Computed values

At the r2SCAN ΔSCF on r2SCAN+rVV10 geometries level, an O atom (bonded to S; accepting an H bond from O) of intact adsorbed SO2 on HfO2 (amorphous, 6.7 surface OH per nm²) (coverage 0.84 per nm²) (remark: its lab check passed, but had no case like this; one small patch, and a learned potential made the glass) shows a core-level O 1s binding energy (from the vacuum level of the adsorbate-free surface, calibrated to one measured line) of 535.63 eV, a core-level O 1s binding-energy shift (relative to the substrate's own line) of 1.28 eV, an initial-state part of the O 1s shift (relative to the substrate's own line) of 0.37 eV and a final-state (screening) part of the O 1s shift (relative to the substrate's own line) of 0.91 eV.
At the DFT-PBEsol level, the band of the symmetric C-H stretch of CH3 bonded to C (mixed with the antisymmetric C-H stretch of CH2 bonded to C and N; the higher in wavenumber of 2 such; one mode per cell) at the reacting site before the step (O)2Hf(NEtMe)2* + H2O → (O)2Hf(NEtMe)(OH)* + HNEtMe (earlier: Hf(NEtMe)4 binds at O-H and loses NEtMe as HNEtMe, then the grafted group loses NEtMe as HNEtMe to another O-H) on a-SiO2 terminated by OH at an areal density of 4.1 nm⁻² (1.5 nm² cell) (remark: such values missed their lab check in r2SCAN+rVV10; one small patch, and a learned potential made the glass) shows a harmonic wavenumber of 2957 cm-1.